Simulation summary

SiClF2 adsorbed on Si-terminated t-WSi2(112) by optB88-vdW//rev-vdW-DF2 (remark: the same calculation in rev-vdW-DF2 missed its lab check) → formation energy with HF(g), SiH4(g), HCl(g) and H2(g) as reference species -4.44 eV
dissociation of adsorbed BH2Cl into adsorbed BHCl and H on Mo(111) by rev-vdW-DF2 (remark: this method missed its lab check; the barrier may be far too high, as the path may not begin at the reactant's lowest pose; a reactant or product has no intact minimum; further bonds break past the saddle) → intrinsic activation energy of the surface step, from the adsorbed reactant 0.41 eV, transition-state level on the energy profile, with the gas-phase reactant as zero -2.15 eV
Ruddlesden-Popper Sr3Ti2O7 supercell (2 f.u.) containing 2 La on the Sr sublattice and 2 Al on the Ti sublattice, lowest arrangement found, stress-free, space group P21/m, the ideal Ruddlesden-Popper cell's axes a ≤ b by GGA-PBEsol (remark: not checked against measurements; its symmetry isn't settled) → lattice parameter a 3.817 angstrom, b-axis length 3.817 angstrom, c lattice parameter 20.146 angstrom, V per formula unit 146.76 Å^3, mean interoctahedral B–X–B bond angle 173.3 °
amorphous InGaZnO4 of low density (4.75 g/cm³), O atom (bonded to 1 Ga and 2 Zn; 3.79 Å from the defect) at interstitial H (charge +1; as a hydroxyl; nearest metals Zn at 2.4 Å, In at 2.5 Å, Zn at 2.8 Å, Zn at 2.9 Å and Ga at 3.2 Å) by r²SCAN (remark: not checked against measurements; a learned potential made the glass; includes a lasting rearrangement of the glass; without the cell's charged background, about 0.2 eV higher per unit of positive charge; with the core hole its sign may differ) → initial-state contribution to the O 1s binding energy shift from the average over O atoms in the defect-free film -0.78 eV, initial-state ΔBE(O 1s) vs. the same atom without the defect -0.12 eV
CF_ads on copper (111) by rev-vdW-DF2 → nearest-neighbour C_ads–Cu_surf distance 1.92 angstrom, intramolecular C–F bond length of the adsorbed species 1.33 angstrom
ZrCl4 adsorbate on a bare germanium (100) substrate, p(2×2) buckled-dimer surface, 0.78 intact molecules per nm² by RPBE-D3//r²SCAN+rVV10 (remark: the same calculation in r2SCAN+rVV10 missed its lab check) → energy of adsorption, negative when adsorption is favorable -0.90 eV
a vacancy of O at the 180° domain wall on (100) in polar orthorhombic (Pca21) HfO2, with the tetragonal pattern kept and the polar layers in register, charge +2, defect at (0.25, 0.75, 0.25) of the non-polar parent's cell, 3-fold O site, one defect per 51 Å² of wall, wall moving with oxygen staying in its cation tetrahedron by r²SCAN+rVV10 (remark: not checked against measurements; the defect changes its form as the wall passes; a layer can be half reversed, so the wall's places are only nominal; the wall slides freely from some places; the fixed cell favours places midway through a step; depends on the cell's width; a well on the path isn't counted; uncorrected for its images' field, which can attract the wall) → Ea for domain-wall motion past the defect (overall, easy direction) 1.000 eV, overall energy barrier for the domain wall to pass the defect, harder direction 1.007 eV
cubic W in Im-3m, isolated [110] wire in vacuum, 1.04 nm in diameter,, 24 atoms per period by r²SCAN (remark: magnetic here, unlike the bulk, perhaps spuriously) → max. site magnetic moment 0.11 μB, lowest site magnetic moment (largest moment taken as positive) -0.08 μB, Σμ_i over all atoms in the 24-atom cell 0.06 μB
the aqueous cleavage of the Ge-O bond of Ge(OH)3-OGe(OH)3 (a cluster model of GeO2) by HCl, 3 further explicit waters, etchant at 1 mol/L, its parts already together, associative path by PBE0-D3(BJ)/SMD//B3LYP-D4 (remark: this method missed its lab check) → Gibbs energy change ΔG for forming the prereaction complex from the separated reactants at 25 °C -0.5 kJ mol⁻¹, relative free energy ΔG of the adduct IM1 at 25 °C (separated reactants taken as zero) 21.3 kJ mol⁻¹, Gibbs free energy change from the separated reactants to the second intermediate, an adduct, at 25 °C 18.0 kJ mol⁻¹, Gibbs free energy of TS3 (Ge-O bond cleavage) relative to the separated reactants at 25 °C 26.3 kJ mol⁻¹, G_rel of the product complex (25 °C, reference: infinitely separated reactants) 3.5 kJ mol⁻¹
initially bare Si0.5Ge0.5(100), with buckled dimers (p(2×2)), after adsorbing 6.5 F per nm², 1.23 nm² cell by r²SCAN+rVV10 (remark: a rebuilt layer, which a real surface needn't reach; one random arrangement of the alloy) → average Bader atomic charge before the modification, for lifted surface Si bonded to 3 of the added F 0.03 e, ⟨q_Bader⟩ after modification, lifted surface Si bonded to 3 added F 2.63 e
clean ruthenium (0001) surface, reaction BuNH2 → C4H10N* + H* (by N-H scission; BuNH2 = butylamine), surface cell area 1.01 nm² by RPBE//r²SCAN+rVV10 (remark: r2SCAN+rVV10 missed its lab check on barriers) → reaction barrier from the adsorbed state 1.29 eV, TS energy relative to separated reactants 1.03 eV
monoclinic hafnium zirconium oxide HfZrO4 in Pc, Hf vacancy (VHf), polar orthorhombic phase, Hf and Zr in alternate (001) planes, charge -1, spin 1/2, about C1 symmetry, nucleus: Zr with 7 O at 2.02 to 2.42 Å, 2.42 Å from the atom with the most spin by DD-PBE0 on HSE06 geometries (remark: the state is in doubt; the isotropic part lacks core polarization) → anisotropic component (A∥ − A_iso)/2 of the ⁹¹Zr hyperfine tensor -1.66 MHz
gas-phase dissociative ionization e⁻ + SiH2(py) → SiH2⁺ + pyridine + 2 e⁻, py: pyridine by CCSD(T)//ωB97X-D3(BJ) (remark: not checked against measurements) → thermochemical threshold at 0 K 10.39 eV
N_O defect in a-In-Ga-Zn-O with a cation ratio of In:Ga:Zn = 3:2:1, O site, first coordination shell in the undefected structure: 3 In at 2.08, 2.13, 2.27 Å by r²SCAN (remark: a learned potential made the glass; not checked against measurements, and a related check on crystals missed; one site in one model) → charge-state transition level (1+/1−) referenced to the VBM 0.64 eV
the gas-phase protolysis RuCp2 + HCOOH → Ru(HCOO)Cp + CpH by PBE0-D3(BJ)//ωB97X-D3(BJ) (remark: the same calculation in ωB97M-V missed its lab check on activation energies; the saddle lies below the separated products) → ΔH‡ (298 K, singlet path, vs. separated reactants) 183.4 kJ mol⁻¹
CsCl-type NiAl(110) / 3.4 O atoms nm⁻² / CsCl-type NiAl(110), sequence from the lowest layer up, close-packed atomic rows parallel to each other by r²SCAN (remark: an idealized interface) → mean net Bader charge on interlayer O -1.80 e, smallest distance between an oxygen atom and any aluminum atom 1.89 angstrom, smallest distance between an oxygen atom and any nickel atom 1.96 angstrom
SrTiO3/SrZrO3 superlattice (perovskite structure, (111) orientation), repeated bilayer of 2 and 2 cation planes, free of stress, monoclinic space group Pc by DD-PBE0 on r²SCAN+rVV10 geometries (remark: not checked against measurements) → computed band gap 4.29 eV
a-Si3N4 with 4.3 F/nm² and 4.3 NH/nm², reaction N-H* + RuO4 → N-RuO3(OH)*, 1.16 nm² supercell, gas pressure 10 Pa by transition-state theory on rev-vdW-DF2//r²SCAN+rVV10 (remark: this method missed its lab check on sticking probabilities; a lower path may exist; a structure isn't fully relaxed; its edge-sharing tetrahedra may be unusually reactive; one patch of a glass that a learned potential made; the product can fall back, so it assumes a further step that takes 1 s; the slab has a lower form; with estimated vibrations) → log10(net TOF / s⁻¹) at 150 °C, without competing reactions -22.0, log10(net TOF / s⁻¹) at 250 °C, without competing reactions -20.3, log10(net TOF / s⁻¹) at 350 °C, without competing reactions -19.2, log10(net TOF / s⁻¹) at 450 °C, without competing reactions -18.3
gaseous Pd(PF3)⁺, doublet, cation of: (trifluorophosphine)palladium by ωB97X-D3(BJ) → d(Pd–P) 2.245 angstrom
unimolecular decomposition of NbO(NH2)2(g) to Nb(NH2)2(g) and O(g) by B2GP-PLYP-D3(BJ)//ωB97X-D3(BJ) (remark: not checked against measurements) → BDE(0 K) 8.02 eV
F-terminated α-quartz SiO2(0001) (9.7 F/nm²), etch step (*O)2SiF2 + HCl(g) → (*O)SiClF2 + *OH (HCl breaking the Si-O back bond), cell area 1.44 nm² by r²SCAN+rVV10 → zero-point energy correction to the barrier relative to the adsorbed reactant 0.01 eV, transition-state ZPVE relative to that of the separated reactants 0.05 eV, ZPE correction to E_ads (before reaction) 0.03 eV, ΔZPE_rxn (separated reactants → product) 0.11 eV
MgPd5P in P4/mmm, r2SCAN structure by r²SCAN + Boltzmann transport with a constant relaxation time (remark: this method missed its lab check on Hall coefficients for a constant mean free path; the mean Hall coefficient's sign depends on the scattering that is assumed) → 295 K ordinary Hall coeff. (low field, B along a, − for electrons, + for holes) 1.07 ×10⁻¹⁰ m³/C, ordinary Hall resistivity per unit field ρH/B at 295 K for weak B along c (negative for electron-like conduction) -3.23 ×10⁻¹⁰ m³/C, orientationally averaged weak-field ordinary Hall coefficient at 295 K -0.362 ×10⁻¹⁰ m³/C
rearranged form of fluorinated rutile TiO2(110), with terminal F and bridging F, after replacing 5.2 O per nm² by 2 F each, reaction O(surface) + F2(g) → 2 F(surface) + 1/2 O2(g), 1.15 nm² supercell by r²SCAN+rVV10 (remark: not checked against measurements; a rebuilt layer, which a real surface needn't reach; sensitive to the slab's thickness) → ΔEr averaged over coverage from 0 to this value -4.13 eV
pair of neutral Tc and Ba atoms in vacuum, lowest electronic state found, relative to the separated-atom limit by scalar-relativistic PBE0 (remark: not checked against measurements) → interaction energy ΔE_int at 0.8 Å 655.5 eV, interaction energy ΔE_int at 0.9 Å 416.2 eV, interaction energy ΔE_int at 1 Å 266.9 eV, interaction energy ΔE_int at 1.1 Å 170.0 eV, interaction energy ΔE_int at 1.2 Å 108.9 eV, interaction energy ΔE_int at 1.3 Å 69.52 eV
pristine GaN (10-10) facet, C atom (bonded to 2 H, O and C) of intact adsorbed EtOH, surface concentration Γ = 1.01 nm⁻² by HSE06 ΔSCF on r²SCAN+rVV10 geometries (remark: not checked against measurements; at best metastable, as a reacted form is lower) → core-level C 1s binding-energy shift (relative to C bonded to 2 H, O and C in gaseous EtOH) -0.74 eV
zinc-blende InAs in F-43m, In-site Ga (GaIn), N_defect = 1E+20 cm-3, zero defect charge by r²SCAN + T-matrix and Boltzmann transport (remark: this method missed its lab check; the host's gap nearly or wholly closes in this functional) → mean phonon-defect scattering rate τ⁻¹ at a frequency of 0.5 THz 0.023 ns⁻¹, mean phonon-defect scattering rate τ⁻¹ at a frequency of 1 THz 0.78 ns⁻¹, mean phonon-defect scattering rate τ⁻¹ at a frequency of 1.5 THz 12 ns⁻¹, mean phonon-defect scattering rate τ⁻¹ at a frequency of 2 THz 41 ns⁻¹
aqueous conversion of [SiO(C2H2O3)(OH)2]²⁻ (tetrahedral, singlet, ligand bound by 1 alcohol O) to [Si(C2H2O3)(OH)4]²⁻ (trigonal bipyramidal, singlet, ligand bound by 1 alcohol O), balanced by liquid water; ligand, in any protonation state: glycolate by LC-ωPBE-D3(BJ)/SMD//B3LYP-D4 with no outer waters (remark: not checked against measurements) → standard ΔG at 25 °C 13.8 kJ mol⁻¹
cubic Pt in Fm-3m, cleavage along a (111) plane doped with Ru at Pt sites, Ru at the cleaved surface after relaxation, Ru areal density 3.72 nm⁻², i.e. 1 per 4 in-plane primitive cells, uncharged cell, interlayer spacing 2.27 Å at the cut by r²SCAN (remark: a lower, probably false magnetic state was set aside) → workfunction (of the face with Ru) 5.61 eV
sigma-5 (310)[001] symmetric tilt grain boundary in fcc Rh with Cu impurity, area per solute atom of 0.91 nm² by GGA-PBEsol (remark: the same calculation in r2SCAN missed its lab check) → minimum segregation energy over all sites, relative to a substitutional site in bulk Rh (negative if bound) -0.21 eV
a-In–Ga–Zn–O with cation ratio In:Ga:Zn = 2:2:1, Ga atom (bonded to 6 O; 3.55 Å from the defect) at interstitial H (charge -1; as H on metal; nearest metals Zn at 1.8 Å, In at 1.8 Å, Ga at 2.5 Å, Ga at 3.1 Å and In at 3.2 Å) by LAK on r²SCAN geometries (remark: such values missed their lab check; a learned potential made the glass; usually not the lowest form at this charge) → quadrupole interaction constant C_Q of the ⁷¹Ga nucleus -23.0 MHz
tetragonal In5Bi3 intermetallic in I4/mcm, geometry optimized at the r²SCAN level by r²SCAN + SOC + Boltzmann transport with a constant relaxation time (remark: the same calculation in r2SCAN missed its lab check on Hall coefficients for a constant mean free path; without dispersion, so weakly bound layers or chains may lie too far apart; a component's sign depends on the scattering that is assumed; may not be converged) → 295 K ordinary Hall coeff. (low field, B along a, − for electrons, + for holes) -18.3 ×10⁻¹⁰ m³/C, ordinary Hall resistivity per unit field ρH/B at 295 K for weak B along c (negative for electron-like conduction) 9.11 ×10⁻¹⁰ m³/C, orientationally averaged weak-field ordinary Hall coefficient at 295 K -9.19 ×10⁻¹⁰ m³/C
pseudomorphic Rh on Pd(111) by r²SCAN+rVV10 → ε∥ vs. own fcc (111) (+ tensile, − compressive) 2.7 %